{"compound": "methylated a-SiO2 (SiOCH model) with 2.8 Si-CH3 and 1.4 OH per nm²", "system": "reaction O-H* + RuCp2 → O-Ru(C5H5)* + CpH (RuCp2 = bis(cyclopentadienyl)ruthenium) at a full inhibitor layer of bis(dimethylamino)dimethylsilane (bound by SiMe2(NMe2)2 + H* → SiC4H12N* + C2H7N; 0.7 per nm²), A = 1.45 nm², P = 10 Pa", "method": "transition-state theory on optB88-vdW//r2SCAN+rVV10", "remark": "not checked against measurements; one patch of a glass that a learned potential made; the slab may have a lower form; with estimated vibrations", "log10(net TOF / s⁻¹) at 150 °C, without competing reactions": -21.8, "log10(net TOF / s⁻¹) at 250 °C, without competing reactions": -16.8, "log10(net TOF / s⁻¹) at 350 °C, without competing reactions": -13.4}
{"compound": "amorphous HfO2 with 6.7 OH/nm²", "system": "reaction [CHO2]* + HfCl4 → Cl* + [CHO2]HfCl3* at a full inhibitor layer of HCOOH (bound by HCOOH + OH* → CHO2* + H2O; 6.7 per nm²), less one molecule per cell,, A = 1.19 nm², P = 10 Pa", "method": "transition-state theory on r2SCAN+rVV10", "remark": "not checked against measurements; from a constrained structure, not a true saddle; in the adsorbed product the ligand only bridges to the surface; one patch of a glass that a learned potential made; other bonds change too; the product can fall back, so it assumes a further step that takes 1 s; with estimated vibrations", "log10(net TOF / s⁻¹) at 150 °C, without competing reactions": -0.5, "log10(net TOF / s⁻¹) at 250 °C, without competing reactions": -1.7, "log10(net TOF / s⁻¹) at 350 °C, without competing reactions": -3.6}
{"compound": "NH2/NH-terminated amorphous Si3N4 (4.3 NH2/nm², 4.3 NH/nm²)", "system": "reaction N-H* + MoCl5 → N-MoCl4* + HCl, A = 1.16 nm², P = 10 Pa", "method": "transition-state theory on r2SCAN+rVV10", "remark": "this method missed its lab check on sticking probabilities; includes a surface proton's move; its edge-sharing tetrahedra may be unusually reactive; one patch of a glass that a learned potential made; the adsorbed by-product has given its proton to another atom; the slab has a lower form", "log10(net TOF / s⁻¹) at 150 °C, without competing reactions": -4.9, "log10(net TOF / s⁻¹) at 250 °C, without competing reactions": -1.5, "log10(net TOF / s⁻¹) at 350 °C, without competing reactions": 0.7, "log10(net TOF / s⁻¹) at 450 °C, without competing reactions": 2.3}
{"compound": "amorphous Al2O3 with 7.2 OH per nm²", "system": "reaction [C6H5N]H* + MoO2Br2 → [C6H5N]MoO2Br* + HBr at a full inhibitor layer of aniline (bound by aniline + OH* → C6H6N* + H2O; 4.5 per nm²), less one molecule per cell,, 1.11 nm² cell, gas at 10 Pa", "method": "transition-state theory on rev-vdW-DF2//r2SCAN+rVV10", "remark": "not checked against measurements; one patch of a glass that a learned potential made; the slab has a lower form; with estimated vibrations", "log10(net TOF / s⁻¹) at 250 °C, without competing reactions": -5.9, "log10(net TOF / s⁻¹) at 400 °C, without competing reactions": -4.8, "log10(net TOF / s⁻¹) at 550 °C, without competing reactions": -4.1}
{"compound": "Ru(0001) (clean surface)", "system": "reaction RuCp2 → C10H9Ru* + H* (by C-H scission; RuCp2 = bis(cyclopentadienyl)ruthenium) at a full inhibitor layer of butanethiol (bound by BuSH → C4H9S* + ½ H2; 5.7 per nm²), less one molecule per cell,, A = 1.57 nm², P = 10 Pa", "method": "transition-state theory on r2SCAN+rVV10", "remark": "not checked against measurements; an unconfirmed saddle; assumes that the H is carried off; with estimated vibrations", "log10(net TOF / s⁻¹) at 150 °C, without competing reactions": -6.2, "log10(net TOF / s⁻¹) at 250 °C, without competing reactions": -5.1, "log10(net TOF / s⁻¹) at 350 °C, without competing reactions": -4.3}
{"compound": "W(110) (clean surface)", "system": "reaction [C5H7O2]* + Mo(NMe2)4 → NMe2* + [C5H7O2]Mo(NMe2)3* (Mo(NMe2)4 = tetrakis(dimethylamido)molybdenum) at a full inhibitor layer of acetylacetone (enol) (bound by Hacac → C5H7O2* + ½ H2; 2.7 per nm²), less one molecule per cell,, A = 1.48 nm², P = 10 Pa", "method": "transition-state theory on r2SCAN+rVV10", "remark": "not checked against measurements; from a constrained structure, not a true saddle; with estimated vibrations", "log10(net TOF / s⁻¹) at 150 °C, without competing reactions": -23.0, "log10(net TOF / s⁻¹) at 250 °C, without competing reactions": -19.8, "log10(net TOF / s⁻¹) at 350 °C, without competing reactions": -17.6}
{"compound": "Cu(111) (clean surface)", "system": "reaction Hf(OiPr)4 → Hf(OiPr)3* + OiPr* (Hf(OiPr)4 = tetraisopropoxohafnium) at a full inhibitor layer of acetylacetone (enol) (bound by Hacac → C5H7O2* + ½ H2; 2.7 per nm²), A = 1.48 nm², P = 10 Pa", "method": "transition-state theory on r2SCAN+rVV10", "remark": "not checked against measurements; a product has no bond to the surface, and might desorb; an unconfirmed saddle; includes a rearrangement of the surface; the inhibitors move aside, over an unknown barrier; the product can fall back, so it assumes a further step that takes 1 s; with estimated vibrations", "log10(net TOF / s⁻¹) at 150 °C, without competing reactions": 1.3, "log10(net TOF / s⁻¹) at 250 °C, without competing reactions": -0.3, "log10(net TOF / s⁻¹) at 350 °C, without competing reactions": -2.6}
{"compound": "pristine TiN(100)", "system": "reaction Ru(EtCp)2 → C14H17Ru* + H* (by C-H scission, on the surface's metal atoms; Ru(EtCp)2 = bis(ethylcyclopentadienyl)ruthenium) at a full inhibitor layer of benzotriazole (bound by benzotriazole → C6H4N3* + ½ H2; 5.0 per nm²), less one molecule per cell,, A = 1.78 nm², P = 10 Pa", "method": "transition-state theory on rev-vdW-DF2//r2SCAN+rVV10", "remark": "not checked against measurements; from a constrained structure, not a true saddle; the final products' energy is unknown; with estimated vibrations", "log10(net TOF / s⁻¹) at 150 °C, without competing reactions": -38.9, "log10(net TOF / s⁻¹) at 250 °C, without competing reactions": -31.7, "log10(net TOF / s⁻¹) at 350 °C, without competing reactions": -26.7}